Computed values

## Mn₃Ir (P6₃/mmc)
PBE+rVV10L results
electronic DOS in a window of about ±0.2 eV centered on the Fermi energy: 1.113 states/eV per atom

## HfZrTiN₃ (P3m1), neutral Ti-on-Zr antisite (Ti_Zr), supercell size: 24 atoms
DFT-PBEsol results
electronic DOS in a window of about ±0.4 eV centered on the Fermi energy: 0.356 states/eV per atom